DFT results

According to r2SCAN, orthorhombic Ba$_{3}$CaCo$_{2}$Na$_{2}$N$_{2}$ (Fmmm, orthorhombic) (remark: doubtful: the cell and its end members may not have kept one structure) has an E$_{mix}$ (ref. Ba$_{2}$CoNaN and Ca$_{2}$CoNaN, both P4/mmm) of 32.48 meV/atom.